Within rev-vdW-DF2//r²SCAN+rVV10, the etch step (*Si)2(*SiCl)SnCl + Cl(g) → Sn-Cl-Si, with the radical bridging the two atoms whose bond has parted (Cl• breaking the Sn-Si back bond, from the Sn side; Sn in place of the reacting Si atom) on Si(100)-(2×1) slab fully Cl-capped at the dimers, one Cl per dimer atom (periodic surface cell, 1.18 nm² in area) (remark: not checked against measurements; without the halogen atom's spin-orbit coupling) is found to have a pre-reaction adsorption energy, negative for a bound state of -0.48 eV. the gas-phase conversion of W(OH)3Cl3 to W(OH)4Cl2 via protonolysis by H2O with release of HCl was studied in CCSD(T)//ωB97X-D3(BJ) (remark: the same calculation in ωB97M-V missed its lab check on transition metals' reaction enthalpies), where its heat of reaction ΔH at 298 K equals -7.1 kJ/mol. An O atom (bonded to 1 Ga and 2 Zn at 1.82 to 1.93 Å) in amorphous gallium zinc oxide with an atomic Ga:Zn ratio of 1:2 (defect-free quenched configuration #7) was studied in DFT (r2SCAN) (remark: such values missed their lab check; a learned potential made the glass), where its C_Q (e²qQ/h) of ¹⁷O equals 5.05 MHz and its electric-field-gradient (EFG) asymmetry η equals 0.37. Within ωB97M-V/C-PCM//B3LYP-D4, aqueous H2O2 oxidation, with NH3 participating, of the Ge–Si bond in a cluster mimicking SiGe (Ge(SiH3)(OH)2-SiH3) (stepwise oxidation, alternative to the lowest path found, 3 added explicit waters, 1 M preassembled etchant) (remark: this method missed its lab check; ωB97M-V's barriers for Ge and SiGe are far above those from measured etch rates) is found to have a Gibbs free energy barrier at 25 °C (largest rise from the reactants or any preceding minimum) of 52.5 kJ/mol. H_i close to the Si(001)–HfSiO4 boundary (0.1 Å into the Si from interface 1, the upper (001) face of Si against HfSiO4, bonded to 1 O at charge +1, bonded to 1 Si at charge -1, Fermi level at the VBM of Si, against H2 molecules) was studied in hybrid DFT (HSE06) (remark: one site in one model; its rebonding leaves an atom further out short of a bond; not checked against measurements), where its defect formation energy E_f for q = 0 equals 1.37 eV. an orthorhombic (Pca2_1) Hf0.5Zr0.5O2(001) ferroelectric capacitor with Mo(110) electrodes at zero bias (8 cation planes thick, ordered alloy, bcc Mo strained to fit the film, abrupt single-domain model, polarization counted from cubic fluorite, with Ti in place of all the outermost cations at its top interface, at the top electrode) was studied in LDA on r²SCAN+rVV10 geometries (remark: the same calculation in r2SCAN+rVV10 missed its lab check; includes any change in the interface's bonding), where its ΔφBn on switching P from pointing toward the electrode to pointing away from it equals -0.88 eV. Within DD-r²SCAN, vanadium (V, which isn't a vacancy) on Zr's site in monoclinic ZrO2 (space group P21/c) (net spin 1 μB at charge 0 and 2 μB at charge -1) is found to have an acceptor ionization energy (0/1-) of 2.66 eV and a (0/1-) level's depth below the conduction band minimum of 3.35 eV. An O atom (bonded to 2 In and 1 Zn; 3.53 Å from the defect) at an O vacancy (charge 0; the missing O was bonded to 1 Ga and 2 Zn; nearest metals Zn at 1.6 Å, Ga at 1.6 Å, Zn at 2.1 Å, Zn at 3.3 Å and Ga at 3.3 Å) in a-In–Ga–Zn–O with cation ratio In:Ga:Zn = 1:1:2 was studied in DFT (r2SCAN) (remark: not checked against measurements; a learned potential made the glass; includes a lasting rearrangement of the glass; with the core hole its sign may differ), where its ΔEB(O 1s, initial state) with respect to the pristine-film O average equals -0.81 eV and its defect-induced initial-state shift in the O 1s binding energy of the same atom equals -0.03 eV.